Si2GeSn in P3m1, +1.5% uniaxial strain along [11-20] | PET-OMAD-S (machine-learned potential) | energy relative to the unstrained cell: 1.477 meV/atom | uniaxial stress, positive in tension: 1.321 GPa
ZnCd<sub>3</sub>Te<sub>4</sub> in Cm, (001) biaxial strain, ε = +3% | bond-order (force field) | energy relative to the unstrained cell: 11.32 meV/atom | mean in-plane stress, positive in tension: 1.842 GPa
Zn<sub>3</sub>HgS<sub>2</sub>Te<sub>2</sub> in P3m1, (0001) biaxial strain, ε<sub>∥</sub> = -1.5%, ε<sub>⊥</sub> = 0 | PET-OMAD-S (machine-learned potential) | energy relative to the unstrained cell: 4.111 meV/atom | mean in-plane stress, positive in tension: -1.832 GPa
SnSi9 in I-4m2, +1% uniaxial strain along [001] | GFN1-xTB (tight binding) | energy relative to the unstrained cell: 0.591 meV/atom | uniaxial stress, positive in tension: 0.836 GPa
wurtzite silicon carbide, (0001) biaxial strain, ε<sub>∥</sub> = +1.5%, ε<sub>⊥</sub> = 0 | DFT-PBE | energy relative to the unstrained cell: 8.242 meV/atom | mean in-plane stress, positive in tension: 8.334 GPa
α-quartz germanium oxide in P3<sub>1</sub>21, -0.75% [11-20] uniaxial strain | MACE-MPA-0 (machine-learned potential) | energy relative to the unstrained cell: 0.133 meV/atom | uniaxial stress, positive in tension: -0.391 GPa
RbNaLi2O2 in Pmn21, +1.2% uniaxial strain along [001] | PET-MAD-S 1.6 (machine-learned potential) | energy relative to the unstrained cell: 0.180 meV/atom | uniaxial stress, positive in tension: 0.297 GPa
Ti4AlN3 in P63/mmc, +3% biaxial strain in the (0001) plane, other dimensions held | PET-OMAD-S+D3(BJ) (machine-learned potential) | energy relative to the unstrained cell: 27.07 meV/atom | mean in-plane stress, positive in tension: 12.68 GPa
MnCdSSe in Cm, under +1.2% shear between [010] and [001] | PET-OMat-S (machine-learned potential) (remark: doubtful) | energy relative to the unstrained cell: 0.164 meV/atom | shear stress: 0.153 GPa
Ti<sub>2</sub>ZrSr<sub>3</sub>O<sub>9</sub> in Cmmm, (001) biaxial strain, ε = -2.25% | rigid-ion Morse (force field) | energy relative to the unstrained cell: 15.10 meV/atom | mean in-plane stress, positive in tension: -8.777 GPa
CsKH2F4 in I422, +2.4% biaxial strain in the (001) plane, other dimensions held | DFT-PBEsol | energy relative to the unstrained cell: 1.954 meV/atom | mean in-plane stress, positive in tension: 1.280 GPa
barium titanium oxide in Amm2, ε = +1.5% along [001], all other strain components zero | DFT-PBEsol | energy relative to the unstrained cell: 1.566 meV/atom | uniaxial stress, positive in tension: 2.932 GPa